First-principles data

Compound	System	Method	Mean length of the stretching bonds [Å]
(101) surface of α-cristobalite SiO₂ with 4.9 Q³ silanols/nm²	band of the O-H stretch of hydrogen-bonded OH bonded to Si (the higher in wavenumber of 2 such; one mode per cell) at the reacting site before the step Sn-O-H* + HfCl4 → Sn-O-HfCl3* + HCl (earlier: SnCl4 binds at O-H and loses Cl as HCl, then H2O replaces the grafted group's Cl with OH, releasing HCl (three times)), A_cell = 1.6 nm²	rev-vdW-DF2	0.991